| compound | space group | case | method | remark | result |
|---|---|---|---|---|---|
| Pt2Pd8Sn | P-1 | - | HSE03 | - | DOS near EF (about ±0.4 eV) 0.892 states/eV per atom |
| Sc-Au-Ag compound ScAuAg | - | (110) thin film, t ≈ 7 Å, outermost Ag atoms replaced with Cd | PBEsol | - | workfunction 4.30 eV |
| Sc₂STe₂ | Cm | - | LDA | - | mean atomic volume 24.8 Å³ per atom |
| cerium palladium silicide CePd₂Si₂ | I4/mmm | - | PBEsol | doubtful | DOS near EF (about ±0.2 eV) 1.248 states/eV per atom |